Computed values

r2SCAN with a full core hole gives an O atom (neighbours Ga at 1.77 Å (which has 4 O), In at 2.01 Å (5 O)) in amorphous In-Ga oxide (In:Ga = 1:2) (defect-free, quenched sample 4, 1 eV broadening, energy scale calibrated to ZnO's measured peak) (remark: not checked against measurements; a learned potential made the glass) a peak cross-section of the O K-edge absorption (1st of 3 peaks) of 0.75 Mb, a peak cross-section of the O K-edge absorption (2nd of 3 peaks) of 0.83 Mb and a peak cross-section of the O K-edge absorption (3rd of 3 peaks) of 0.48 Mb.